Calculated properties

Task: estimate the r2SCAN+rVV10 with PBEsol's Born charges and ε∞ result for a (001) superlattice of anatase TiO2 and SiO2 (3 and 1 cation planes in turn, stress-free, space group C2, the ideal anatase cell's axes a ≤ b, single domain at 0 K and fixed strain) (remark: this method missed its lab check).
Answer: mean static dielectric constant ε_0 19.0, static permittivity ε_⊥ perpendicular to the layers 14.5, static relative permittivity along the a axis 21.2, static κ along the b axis 21.2 and total (ionic + electronic) dielectric constant in the c direction 14.7

Task: estimate the DFT (r2SCAN) result for wurtzite AlN with 8.33% Mg and 8.33% Ti on the cation sublattice ((0001)-oriented film at -3% biaxial strain, single Al40Mg4Ti4N48 special quasirandom structure, monodomain) (remark: not checked against measurements).
Answer: piezoelectric stress constant e33 1.13 C/m², piezoelectric stress constant e31 -0.74 C/m², piezoelectric stress constant e15 -0.47 C/m² and piezoelectric stress constant e31,f of a clamped thin film -1.08 C/m²

Task: estimate the rev-vdW-DF2 result for the band of the Ge-H stretch of GeH bonded to three Ge (one mode per cell) at the reacting site after the step O-H* + Hf(NMe2)4 → O-Hf(NMe2)3* + HNMe2 on Ge(100)-2×1 saturated with one OH and one H per dimer (OH groups aligned on one side of the row) (simulation cell of 1.3 nm²) (remark: the product may have lower forms).
Answer: ⟨d⟩ of the stretching bonds 1.551 Å

Q: What does optB88-vdW//r2SCAN+rVV10 give for the reaction O-[C4H12NSi]* + HfCp2Me2 → O-Hf(C5H5)2Me* + [C4H12NSi]Me (HfCp2Me2 = bis(cyclopentadienyl)dimethylhafnium) at a full inhibitor layer of bis(dimethylamino)dimethylsilane (bound by SiMe2(NMe2)2 + H* → SiC4H12N* + C2H7N; 1.7 per nm²) on amorphous HfO2 surface bearing 6.7 OH groups per nm² (supercell area of 1.19 nm²) (remark: not checked against measurements; a higher saddle may lie on the way; from a constrained structure, not a true saddle; one patch of a glass that a learned potential made)?
A: The E_TS relative to the separated reactants is 2.56 eV and the activation energy from the adsorbed state is 3.38 eV.